DFT results

uncovered (0001) face of ruthenium, surface Ru atom (bonded to H and 9 Ru; level with the adsorbate-free surface's top heavy atom) beside intact adsorbed Pt(MeCp)Me3, surface concentration Γ = 0.99 nm⁻² | RPBE ΔSCF on r2SCAN+rVV10 geometries (remark: its lab check passed, but had no case like this; partly dissociated, with a bond stretched by over 18%; at best metastable, as a reacted form is lower) | Ru 3d5/2 core-level binding energy relative to E_F (calibrated against one experimental peak): 279.70 eV | Ru 3d5/2 relative binding energy (substrate line set to zero): -0.30 eV
bare RuAl(110), surface Ru atom (bonded to 6 Al and 4 Ru, and to Ru of the adsorbate; 0.1 Å above the adsorbate-free surface's top heavy atom; Ru-Al 2.56 to 2.66 Å, Ru-Ru 2.97 to 3.07 Å, Ru-adsorbate Ru 2.35 Å) beside intact adsorbed (benzene)(1,3-cyclohexadiene)ruthenium, coverage 1.00 per nm² | r2SCAN ΔSCF on r2SCAN+rVV10 geometries (remark: its lab check passed, but had no case like this; partly dissociated, with a bond stretched by over 18%; its calibration, in a metal, may not carry over; at best metastable, as a reacted form is lower) | Ru 3d5/2 core-level binding energy relative to E_F (calibrated against one experimental peak): 279.08 eV
bare Pd(111), Ru atom (bonded to 7 C, and to 3 Pd of the surface) of intact adsorbed Ru(EtCp)2, coverage 0.95 per nm² | RPBE ΔSCF on r2SCAN+rVV10 geometries (remark: its lab check passed, but had no case like this; partly dissociated, with a bond stretched by over 18%; its calibration, in a metal, may not carry over; less sure for a transition metal in a compound) | Ru 3d5/2 core-level binding energy relative to E_F (calibrated against one experimental peak): 279.79 eV
uncovered (110) face of tungsten, Ru atom (bonded to 8 C, and to W of the surface) of intact adsorbed RuCpEt(CO)2, surface concentration Γ = 0.88 nm⁻² | PBEsol ΔSCF on r2SCAN+rVV10 geometries (remark: its lab check passed, but had no case like this; its calibration, in a metal, may not carry over; less sure for a transition metal in a compound) | Ru 3d5/2 core-level binding energy relative to E_F (calibrated against one experimental peak): 280.52 eV
uncovered (110) face of molybdenum, Ru atom (bonded to 7 C, and to 3 Mo of the surface) of intact adsorbed (2,4-dimethylpentadienyl)(ethylcyclopentadienyl)ruthenium, surface concentration Γ = 0.89 nm⁻² | PBEsol ΔSCF on r2SCAN+rVV10 geometries (remark: its lab check passed, but had no case like this; partly dissociated, with a bond stretched by over 18%; its calibration, in a metal, may not carry over; less sure for a transition metal in a compound) | Ru 3d5/2 core-level binding energy relative to E_F (calibrated against one experimental peak): 279.88 eV